* CrCo2 (Cmcm), -2% biaxial strain in the (001) plane: r2SCAN lattice constant a 2.408 Å, lattice constant b 12.53 Å, lattice constant c 3.978 Å, density 9.401 g/cm³, mean distance to the nearest neighbour 2.406 Å, shortest distance from Cr to its first shell of neighbours 2.404 Å
* Cu3PTe4 (P-43m): r2SCAN volume 25.7 Å³ per atom